Computed values

According to LAK on r2SCAN geometries, a Zn atom (bonded to 4 O; to 5 O without the defect; 1.90 Å from the defect) at an O vacancy (charge 0; the missing O was bonded to 1 In and 3 Zn; nearest metals Zn at 1.7 Å, Zn at 1.9 Å, In at 2.0 Å, Zn at 2.5 Å and Ga at 3.5 Å) in InGaZnO₄ with an amorphous structure (remark: such values missed their lab check; a learned potential made the glass; it may ionize in a larger cell) has a ⁶⁷Zn quadrupole coupling constant (C_Q) of 31.4 MHz.
At the LAK on r2SCAN geometries level, a Zn atom (bonded to 4 O; 3.54 Å from the defect) at an O vacancy holding one H (charge -1; as H on metal; the missing O was bonded to 1 Ga and 2 Zn; nearest metals In at 1.6 Å, In at 1.8 Å, Zn at 1.9 Å, Zn at 3.5 Å and In at 3.6 Å) in In-Ga-Zn oxide (amorphous, 5:1:3 metal atomic ratio) (remark: such values missed their lab check; a learned potential made the glass; it may ionize in a larger cell; metals trap two of the electrons, and in HSE06 such forms are almost never as stable as charge +1) shows a ⁶⁷Zn quadrupole coupling constant (C_Q) of 28.4 MHz.
At the r2SCAN level, a Zn atom (bonded to 4 O; 3.62 Å from the defect) at interstitial H (charge -1; as H on metal; nearest metals Zn at 1.6 Å, Zn at 1.8 Å, Zn at 2.6 Å, Ga at 2.9 Å and Zn at 3.2 Å) in non-crystalline Ga-Zn oxide of metal composition Ga:Zn = 1:5 (remark: such values missed their lab check; a learned potential made the glass; usually not the lowest form at this charge; the sign means little, as η is near 1) shows a ⁶⁷Zn quadrupole coupling constant (C_Q) of -23.9 MHz and an electric-field-gradient (EFG) asymmetry η of 0.90.
According to HSE06 on r2SCAN geometries, a Zn atom (bonded to 4 O; 3.13 Å from the defect) at an O vacancy (charge +2; the missing O was bonded to 3 In; nearest metals In at 2.2 Å, In at 2.9 Å, In at 3.0 Å, Zn at 3.1 Å and Ga at 3.6 Å) in In-Ga-Zn oxide (amorphous, 2:1:2 metal atomic ratio) (remark: such values missed their lab check; a learned potential made the glass) has a ⁶⁷Zn quadrupole coupling constant (C_Q) of -41.9 MHz.
According to LAK on r2SCAN geometries, a Zn atom (bonded to 4 O; 3.85 Å from the defect) at interstitial H (charge -1; as a hydroxyl; nearest metals Zn at 2.4 Å, Ga at 2.4 Å, Ga at 2.9 Å, Ga at 3.1 Å and Ga at 3.6 Å) in amorphous Ga-Zn oxide (Ga:Zn = 5:1) (remark: such values missed their lab check; a learned potential made the glass; metals trap two of the electrons, and in HSE06 such forms are almost never as stable as charge +1; includes a lasting rearrangement of the glass) has a ⁶⁷Zn quadrupole coupling constant (C_Q) of -20.2 MHz.
According to r2SCAN with semicore states, a Zn atom (bonded to 5 O at 1.89 to 2.36 Å) in In-Ga-Zn oxide (amorphous, 1:1:4 metal atomic ratio) (quenched, defect-free, sample ID 1) (remark: such values missed their lab check; a learned potential made the glass; the sign means little, as η is near 1) has a ⁶⁷Zn quadrupole coupling constant (C_Q) of 30.7 MHz.
According to LAK on r2SCAN geometries, a Zn atom (bonded to 3 O; to 4 O without the defect; 2.43 Å from the defect) at an O vacancy holding one H (charge +1; as H on metal; the missing O was bonded to 1 Ga and 3 Zn; nearest metals Ga at 1.8 Å, Zn at 1.9 Å, Zn at 2.4 Å, Zn at 3.0 Å and Zn at 3.2 Å) in non-crystalline Ga-Zn oxide of metal composition Ga:Zn = 1:2 (remark: such values missed their lab check; a learned potential made the glass) has a ⁶⁷Zn quadrupole coupling constant (C_Q) of 52.3 MHz.
According to HSE06 on r2SCAN geometries, a Zn atom (bonded to 4 O; 3.62 Å from the defect) at an O vacancy holding one H (charge -1; as H on metal; the missing O was bonded to 3 In and 1 Zn; nearest metals In at 1.7 Å, Zn at 2.0 Å, Zn at 2.2 Å, Zn at 2.7 Å and Zn at 3.0 Å) in non-crystalline In-Zn oxide of metal composition In:Zn = 1:3 (remark: such values missed their lab check; a learned potential made the glass; it may ionize in a larger cell; metals trap two of the electrons, and in HSE06 such forms are almost never as stable as charge +1) has a ⁶⁷Zn quadrupole coupling constant (C_Q) of 13.4 MHz.
According to HSE06 on r2SCAN geometries, a Zn atom (bonded to 5 O; 3.29 Å from the defect) at interstitial H (charge -1; as H on metal; nearest metals In at 1.9 Å, In at 1.9 Å, In at 2.9 Å, Zn at 3.3 Å and Ga at 3.4 Å) in In-Ga-Zn oxide (amorphous, 2:1:1 metal atomic ratio) (remark: such values missed their lab check; a learned potential made the glass; usually not the lowest form at this charge) has a ⁶⁷Zn quadrupole coupling constant (C_Q) of -23.1 MHz.
At the r2SCAN with semicore states level, a Zn atom (bonded to 3 O at 1.88 to 1.92 Å) in In-Ga-Zn oxide (amorphous, 1:3:2 metal atomic ratio) (quenched, defect-free, sample ID 3) (remark: such values missed their lab check; a learned potential made the glass) shows a ⁶⁷Zn quadrupole coupling constant (C_Q) of 53.3 MHz.
According to LAK on r2SCAN geometries, a Zn atom (bonded to 4 O; 3.02 Å from the defect) at interstitial H (charge -1; as H on metal; nearest metals In at 1.8 Å, Zn at 1.8 Å, Ga at 2.8 Å, In at 2.9 Å and Zn at 3.0 Å) in In-Ga-Zn oxide (amorphous, 4:2:3 metal atomic ratio) (remark: such values missed their lab check; a learned potential made the glass; usually not the lowest form at this charge) has a ⁶⁷Zn quadrupole coupling constant (C_Q) of 33.6 MHz.
At the HSE06 on r2SCAN geometries level, a Zn atom (bonded to 4 O; 3.14 Å from the defect) at interstitial H (charge -1; as a hydroxyl; nearest metals Zn at 2.5 Å, Zn at 2.5 Å, Zn at 2.7 Å, In at 2.9 Å and Zn at 3.1 Å) in non-crystalline In-Zn oxide of metal composition In:Zn = 1:2 (remark: such values missed their lab check; a learned potential made the glass; it may ionize in a larger cell; metals trap two of the electrons, and in HSE06 such forms are almost never as stable as charge +1; includes a lasting rearrangement of the glass) shows a ⁶⁷Zn quadrupole coupling constant (C_Q) of 39.0 MHz.